Calculated properties

β-Si3N4 (space group P63/m), C on Si's site next to Hf on Si's site, charge -2, atom: C with 2 N at 1.31 to 1.38 Å and 1 Si at 2.03 Å, part of the defect
functional: PBEsol ΔSCF on r²SCAN geometries
remark: such values missed their lab check; less sure, as charge may have moved towards the hole
core-level C 1s binding-energy shift (relative to C on Si's site at charge 0): -4.58 eV

α-cristobalite SiO2(101) with 2.4 OSiMe3 and 2.4 OH per nm², C atom (in COS; bonded to O and S, and to C of the surface) of reacted COS (turned into C2H3OS (with CH3 from the slab, on Si)), coverage 0.61 per nm²
functional: HSE06 ΔSCF on r²SCAN+rVV10 geometries
remark: not checked against measurements; one of several forms of this termination; other products may be lower; less sure, as electrons probably drifted into a level that the hole pulls down
core-level C 1s binding-energy shift (relative to C bonded to O and S in gaseous COS): -2.83 eV

clean (001) face of HfO2 in the monoclinic phase, C atom (in C6H15O3Si; bonded to 3 H and C; one of 3 alike) of reacted Si(OEt)4 (split into C6H15O3Si (on Hf and O) and C2H5O (on Hf)), surface concentration Γ = 0.95 nm⁻²
functional: r²SCAN ΔSCF on r²SCAN+rVV10 geometries
remark: not checked against measurements; the surface is metastable, as it has a lower form; other products may be lower
core-level C 1s binding-energy shift (relative to C bonded to 3 H and C in gaseous Si(OEt)4): 0.65 eV
initial-state part of the C 1s shift (relative to C bonded to 3 H and C in gaseous Si(OEt)4): 1.59 eV
final-state (screening) part of the C 1s shift (relative to C bonded to 3 H and C in gaseous Si(OEt)4): -0.94 eV

nitrided SiO2 on the 4H-SiC{0001} faces, C atom (bonded to 4 Si at 1.87 to 1.90 Å; 2.4 Å from the defect's centre; 3.3 Å into the 4H-SiC from the interface at the C face (000-1) of 4H-SiC) at interstitial H (charge 0; spin moment 1 μB; 2.1 Å into the 4H-SiC from the interface at the C face (000-1) of 4H-SiC) in a stack
functional: HSE06 ΔSCF
remark: atoms' shifts narrowly missed their lab check; one small model of the interface; the mean of any spin-split line
core-level C 1s binding-energy shift (relative to the mean line inside the 4H-SiC without the defect): 0.09 eV

clean Al(111), C atom (in C5H7CuO2; bonded to 3 H and C; one of 2 alike) of the adsorbed product of the step Cu(acac)2 → Cu(acac)* + acac*, surface concentration Γ = 0.91 nm⁻²
functional: r²SCAN ΔSCF on r²SCAN+rVV10 geometries
remark: not checked against measurements; the product may have lower forms
core-level C 1s binding-energy shift (relative to C bonded to 4 H in gaseous CH4, after adding the adsorbate-free surface's work function): -1.24 eV
initial-state part of the C 1s shift (relative to C bonded to 4 H in gaseous CH4, after adding the adsorbate-free surface's work function): 1.63 eV
final-state (screening) part of the C 1s shift (relative to C bonded to 4 H in gaseous CH4, after adding the adsorbate-free surface's work function): -2.87 eV

p(2×1)-O/Mo(110) (0.5 ML, threefold hollow), C atom (in C2H6N; bonded to 3 H and N; one of 2 alike) of the adsorbed product of the step Ti(NMe2)4 → Ti(NMe2)3* + NMe2*, surface concentration Γ = 0.89 nm⁻²
functional: RPBE ΔSCF on r²SCAN+rVV10 geometries
remark: not checked against measurements; the product may have lower forms
core-level C 1s binding-energy shift (relative to C bonded to 3 H and N in gaseous Ti(NMe2)4, a mean over 8 such atoms, after adding the adsorbate-free surface's work function): -0.61 eV

p(2×1)-O/W(110) (0.5 ML, threefold hollow), C atom (in C2H5Zn; bonded to 2 H, C and Zn) of the adsorbed product of the step ZnEt2 → ZnEt* + Et*, surface concentration Γ = 0.88 nm⁻²
functional: RPBE ΔSCF on r²SCAN+rVV10 geometries
remark: not checked against measurements; the product may have lower forms
core-level C 1s binding-energy shift (relative to C bonded to 2 H, C and Zn in gaseous ZnEt2, after adding the adsorbate-free surface's work function): -1.28 eV

clean Si-Co-Si trilayer-terminated CoSi2(111), C atom (bonded to 3 H and Si; one of 3 alike) of intact adsorbed SiMe3(OH), surface concentration Γ = 0.91 nm⁻²
functional: RPBE ΔSCF on r²SCAN+rVV10 geometries
remark: not checked against measurements; the hole is probably overscreened in this small cell
core-level C 1s binding-energy shift (relative to C bonded to 3 H and Si in gaseous SiMe3(OH), after adding the adsorbate-free surface's work function): -0.07 eV

bare Cu(100), C atom (bonded to O and 2 C, and to Cu of the surface; C-O 1.32 Å, C-C 1.39 to 1.52 Å, C-surface Cu 2.28 Å) of intact adsorbed hexafluoroacetylacetone (enol), coverage 0.99 per nm²
functional: RPBE ΔSCF on r²SCAN+rVV10 geometries
remark: not checked against measurements
core-level C 1s binding-energy shift (relative to C bonded to O and 2 C in gaseous Hhfac, 1.23, 1.43 and 1.54 Å from its heavy neighbours, after adding the adsorbate-free surface's work function): -4.08 eV

bare, unpassivated amorphous InGaZnO4, C atom (in C2H6N; bonded to 3 H and N; C-N 1.45 Å; one of 2 alike) of the adsorbed product of the step Hf(NMe2)3* → Hf(NMe2)2* + NMe2* (earlier: Hf(NMe2)4 dissociates at its bond to NMe2), surface concentration Γ = 0.86 nm⁻²
functional: HSE06 ΔSCF on r²SCAN+rVV10 geometries
remark: not checked against measurements; one small patch, and a learned potential made the glass; the product may have lower forms
core-level C 1s binding-energy shift (relative to C bonded to 3 H and N in gaseous Hf(NMe2)4, a mean over 8 such atoms): 0.07 eV

AlN(0001) with three NH2 and one NH3 per four outermost Al atoms, one on each, C atom (bonded to 2 H, C and Al; one of 3 alike) of intact adsorbed AlEt3, surface concentration Γ = 1.00 nm⁻²
functional: r²SCAN ΔSCF on r²SCAN+rVV10 geometries
remark: not checked against measurements; the slab has an unscreened polarization field
core-level C 1s binding-energy shift (relative to C bonded to 2 H, C and Al in gaseous AlEt3): -2.31 eV
initial-state part of the C 1s shift (relative to C bonded to 2 H, C and Al in gaseous AlEt3): -1.27 eV
final-state (screening) part of the C 1s shift (relative to C bonded to 2 H, C and Al in gaseous AlEt3): -1.04 eV

bare monoclinic ZrO2(-111), C atom (bonded to 2 H, C and Zn) of intact adsorbed ZnEt2, coverage 0.75 per nm²
functional: HSE06 ΔSCF on r²SCAN+rVV10 geometries
remark: not checked against measurements
core-level C 1s binding-energy shift (relative to C bonded to 2 H, C and Zn in gaseous ZnEt2): -0.75 eV

clean (10-10) surface of GaN, C atom (bonded to 3 H and Al; one of 2 alike) of intact adsorbed AlMe2(OiPr), surface concentration Γ = 1.01 nm⁻²
functional: r²SCAN ΔSCF on r²SCAN+rVV10 geometries
remark: not checked against measurements; at best metastable, as a reacted form is lower
core-level C 1s binding-energy shift (relative to C bonded to 3 H and Al in gaseous AlMe2(OiPr)): -1.81 eV
initial-state part of the C 1s shift (relative to C bonded to 3 H and Al in gaseous AlMe2(OiPr)): -0.51 eV
final-state (screening) part of the C 1s shift (relative to C bonded to 3 H and Al in gaseous AlMe2(OiPr)): -1.30 eV

clean Pd(111), C atom (bonded to 3 H and C; one of 2 alike) of intact adsorbed acetylacetone (enol), surface concentration Γ = 0.95 nm⁻²
functional: RPBE ΔSCF on r²SCAN+rVV10 geometries
remark: not checked against measurements
core-level C 1s binding-energy shift (relative to C bonded to 3 H and C in gaseous Hacac, a mean over 2 such atoms, after adding the adsorbate-free surface's work function): -1.57 eV

La2O3(0001) (hexagonal phase, clean surface), C atom (bonded to H and 2 C, and to La of the surface) of intact adsorbed acetylacetone (enol), surface concentration Γ = 0.83 nm⁻²
functional: HSE06 ΔSCF on r²SCAN+rVV10 geometries
remark: not checked against measurements; at best metastable, as a reacted form is lower; a little less sure, as it converged slowly
core-level C 1s binding-energy shift (relative to C bonded to H and 2 C in gaseous Hacac): -1.87 eV

hydroxylated (0001) surface of α-Al2O3 with a bridging OH density of 15.3 nm⁻², C atom (in a molecule with no bond to the surface; bonded to O and Co; one of 6 alike) of intact adsorbed dicobalt hexacarbonyl tert-butylacetylene, surface concentration Γ = 0.73 nm⁻²
functional: r²SCAN ΔSCF on r²SCAN+rVV10 geometries
remark: not checked against measurements; less sure, as electrons probably drifted into a level that the hole pulls down
core-level C 1s binding-energy shift (relative to C bonded to O and Co in gaseous CCTBA, a mean over 6 such atoms): -0.93 eV
final-state (screening) part of the C 1s shift (relative to C bonded to O and Co in gaseous CCTBA, a mean over 6 such atoms): -0.71 eV

clean Ir(111), C atom (bonded to 2 H, N and C; one of 4 alike) of intact adsorbed SiH2(NEt2)2, surface concentration Γ = 0.63 nm⁻²
functional: PBEsol ΔSCF on r²SCAN+rVV10 geometries
remark: not checked against measurements; at best metastable, as a reacted form is lower
core-level C 1s binding-energy shift (relative to C bonded to 2 H, N and C in gaseous SiH2(NEt2)2, after adding the adsorbate-free surface's work function): -0.64 eV

clean hexagonal 4H-SiC(11-20), C atom (bonded to H and 2 C; one of 2 alike) of intact adsorbed pyridine, surface concentration Γ = 0.93 nm⁻²
functional: HSE06 ΔSCF on r²SCAN+rVV10 geometries
remark: not checked against measurements
core-level C 1s binding-energy shift (relative to C bonded to H and 2 C in gaseous pyridine, a mean over 2 such atoms): -1.67 eV

clean Ru(0001), C atom (bonded to H and 2 C, and to Ru of the surface; one of 4 alike) of intact adsorbed benzotriazole, surface concentration Γ = 0.99 nm⁻²
functional: RPBE ΔSCF on r²SCAN+rVV10 geometries
remark: not checked against measurements
core-level C 1s binding-energy shift (relative to C bonded to H and 2 C in gaseous benzotriazole, a mean over 4 such atoms, after adding the adsorbate-free surface's work function): -1.32 eV

clean, distorted cubic TaN(100) surface, C atom (bonded to H and 2 C, and to Ta of the surface; C-C 1.37 to 1.48 Å, C-surface Ta 2.82 Å; one of 4 alike) of intact adsorbed benzene, surface concentration Γ = 0.65 nm⁻²
functional: PBEsol ΔSCF on r²SCAN+rVV10 geometries
remark: not checked against measurements; the thin slab distorts; the surface is metastable, as it has a lower form; the slab is probably too thin, so it may be 0.4 eV off
core-level C 1s binding-energy shift (relative to C bonded to H and 2 C in gaseous C6H6, after adding the adsorbate-free surface's work function): -2.30 eV

(0001)-oriented wurtzite-phase ZnO, surface-hydroxylated to 5.6 bridging OH groups/nm², C atom (in C7H19N2Sn; bonded to H, 2 C and Sn) of the adsorbed product of the step O-H* + Sn(iPr)(NMe2)3 → O-Sn(iPr)(NMe2)2* + HNMe2, surface concentration Γ = 0.92 nm⁻²
functional: HSE06 ΔSCF on r²SCAN+rVV10 geometries
remark: not checked against measurements; the slab has an unscreened polarization field; the product may have lower forms
core-level C 1s binding-energy shift (relative to C bonded to H, 2 C and Sn in gaseous Sn(iPr)(NMe2)3): -1.78 eV

Si(100)-(2×1) with one NH2 and one H coadsorbed on each dimer in a non-alternating arrangement along the row, C atom (in C4F6; bonded to F and 2 C, and to Si of the surface; one of 2 alike) of reacted hexafluorobutadiene (turned into C4H4F6N2 (with H4N2 from the slab, on Si)), surface concentration Γ = 0.85 nm⁻²
functional: PBEsol ΔSCF on r²SCAN+rVV10 geometries
remark: not checked against measurements; other products may be lower
core-level C 1s binding-energy shift (relative to C bonded to 2 C and F in gaseous C4F6): -3.07 eV

clean Co(0001), C atom (bonded to 2 H and 2 C) of intact adsorbed EtCOOH, surface concentration Γ = 1.19 nm⁻²
functional: RPBE ΔSCF on r²SCAN+rVV10 geometries
remark: not checked against measurements; the hole is probably overscreened in this small cell; a charge-transfer final state, so the main line may lie higher
core-level C 1s binding-energy shift (relative to C bonded to 2 H and 2 C in gaseous EtCOOH, after adding the adsorbate-free surface's work function): -0.49 eV